Computed values

When W4Ta3 (C2/m) is calculated with PBEsol, the average volume per atom is 16.4 A^3/atom.